First-principles data

diffusion of the Ni self-interstitial along the coincidence interface of NiAl(110) with N-terminated wurtzite AlN(000-1), coincidence-site match of 8:11 surface cells, θ = 12.4°, AlN strain 3.7%, -2.7%
functional: r2SCAN
remark: this method missed its lab check; an idealized interface; a path might leave an antisite behind; may depend on the cell's width
E_m along [001]: 2.08 eV
lowest activation energy for migration along the boundary minus that in the bulk: 1.15 eV
migration barrier in the easiest direction minus the bulk's, plus the segregation energy: -2.28 eV

NiAl (nickel monoaluminide) (Pm3̄m), vacancy-mediated migration of Cd, substitutional on the Al site, paired with V_Al
functional: r2SCAN
remark: not checked against measurements; an upper bound; activation energies built on it missed their lab check
barrier to long-range 3D migration: 2.24 eV
maximum saddle-point energy of the dopant-moving jumps, with the lowest dopant–vacancy pair as zero: 1.82 eV

Ta₂AlC (P6₃/mmc), vacancy-mediated migration of Sb, substitutional on the Al site, paired with V_Al
functional: PBEsol on r²SCAN geometries
remark: not checked against measurements; activation energies built on it missed their lab check
migration barrier within the (001) plane: 0.74 eV
maximum saddle-point energy of the dopant-moving jumps, with the lowest dopant–vacancy pair as zero: 0.56 eV

RhAl (rhodium aluminide) (Pm3̄m), vacancy-mediated migration of Ge, substitutional on the Rh site, paired with V_Rh
functional: optB86b-vdW on r²SCAN geometries
remark: not checked against measurements; an upper bound; activation energies built on it missed their lab check
barrier to long-range 3D migration: 3.19 eV
maximum saddle-point energy of the dopant-moving jumps, with the lowest dopant–vacancy pair as zero: 0.97 eV